## monoclinic In4AlGaN6 (Pm, no. 6)
PET-OMat-S (machine-learned potential) results
remark: without LO-TO splitting
highest zone-center phonon frequency: 647 cm-1